DFT results

At the r2SCAN meta-GGA level, GdFeNi2 (space group R-3m) shows a G-modulus of 63 GPa and a tensile modulus of 162 GPa.
At the r2SCAN meta-GGA level, CaSc7O8 (space group Fm-3m) shows a net spin moment of 0.0 μ_B/atom.
According to r2SCAN+rVV10, Hf7SiO16 (space group P1) has a density ρ of 9.56 g/cc, a decomposition energy ΔEd (compound minus competing phases) of 94 meV/atom and an energy of cohesion of 7.73 eV/atom.
At the the Bethe-Salpeter equation (on r2SCAN's bands) level, Ca2OBr2 (space group P21/c) (gap: G0W0) shows a lowest singlet exciton binding energy from the Bethe–Salpeter equation of 0.791 eV and an offset above S1 of the lowest singlet exciton that is not optically dark of 10 meV.
According to DFT (PBEsol), HfNb5InSb (space group Pmm2) has a net spin moment of 0.0 μ_B/atom.
At the r2SCAN meta-GGA level, TiIrSbO6 (space group P42nm) shows a G-modulus of 86 GPa and a tensile modulus of 231 GPa.
According to r2SCAN meta-GGA, Mg2ZnGa (210) (space group I4/mcm) has an E_vac − EF of 3.8 eV.
According to phonons at Γ and the response to a field (r2SCAN+rVV10), Se11S (space group C2) has a static permittivity entered in the AMSET transport calculation of 11.0 and a polar phonon effective energy ħω_eff of 18 meV.
According to r2SCAN meta-GGA, ThGe (space group Cmcm) has a decomposition energy ΔEd (compound minus competing phases) of 113 meV/atom and a DOS at EF of 0.39 per eV per atom.
Measurements on BP (zinc-blende, F-43m) find an electronic permittivity of 8.2. At the r2SCAN with independent particles and HSE06's gap level, BP (space group P63/mmc) shows a spread of the absorption onset energy E_onset between polarisations of 0.00 eV, an electronic contribution to the relative permittivity at the independent-particle level of 11.19, a theoretical maximum solar cell efficiency for a film 500 nm thick of 28.8 % and an α(589 nm) of 27.36 per μm.
At the r2SCAN meta-GGA level, GaVO4 (space group P-1) shows an E_f of -2.3 eV/atom.
At the r2SCAN+rVV10 level, NaLi7Mg4Cd4Bi8 (space group I-4m2) shows a net spin moment of 0.0 μ_B/atom.
At the r2SCAN+U+rVV10 level, Ca5MnCl12 (space group C2/m) shows a cell volume per atom of 27 Å^3/atom.
According to HSE06 hybrid DFT, Mg2SeS (space group P-4m2) (temperature: 300) has a maximum directional lattice thermal conductivity κ_lat at T = 300 K (BTE with HSE06 force constants) of 21.71 W/m·K, an isotropic average of κl at 300 K in the absence of isotopic disorder (HSE06 Boltzmann transport calculation) of 21.62 W/m·K, a relative weight of the four-phonon channel in the scattering of phonons that carry heat, from HSE06-based Boltzmann transport at 300 K of 10.6 %, a κ-weighted median phonon MFP (HSE06, BTE, 300 K) of 105.8 nm, a lattice thermal conductivity along the a axis at 300 K from the Boltzmann transport equation with HSE06 of 21.71 W/m·K and a lattice thermal conductivity along the b axis at 300 K from the Boltzmann transport equation with HSE06 of 21.71 W/m·K.
At the r2SCAN+rVV10 level, LiWAs (space group F-43m) shows a calculated band gap of 0.0 eV.
At the r2SCAN meta-GGA level, Hf2TlC (space group P63/mmc) shows a cell volume per atom of 18 Å^3/atom.
According to r2SCAN+rVV10, PbGeTe2 (space group R3m) (remark: without LO-TO splitting) has a maximum zone-center phonon frequency (no LO-TO splitting) of 149 cm⁻¹.
According to r2SCAN meta-GGA, Nb2TcSe (space group P4/nmm) has a cell volume per atom of 18 Å^3/atom.
At the DFT (PBEsol) level, Sc2ZrBC3 (space group P4/mmm) shows a density ρ of 4.55 g/cc, a decomposition energy ΔEd (compound minus competing phases) of 24 meV/atom and a DOS at EF of 0.28 per eV per atom.
At the DFT (PBEsol) level, Mg2Rh3Sb (11-23) (space group R-3m) shows a surface formation energy of 1.4 J m⁻².
According to r2SCAN+rVV10, V6GaAs (space group P4/mmm) has an E_f of -0.2 eV/atom.
At the r2SCAN meta-GGA level, Fe6GeTe6S2 (space group C222) shows a G-modulus of 13 GPa and a tensile modulus of 32 GPa.
At the r2SCAN, for the best-conducting or the mean polarisation level, La2Zn17 (space group R-3m) (remark: above a zero of ε1 at 1.20 eV that is too damped to count) shows a lowest plasmon resonance energy (max-conductivity or avg. polarization) of 12.39 eV.
At the r2SCAN meta-GGA level, Li4MgZn12Al12 (space group I-43m) shows a cell volume per atom of 15 Å^3/atom.